{"formula": "Zr2NbIr", "sg": "Ama2", "xc": "r2SCAN meta-GGA", "electron-phonon resistivity at 300 K [μΩ-cm]": 81.2}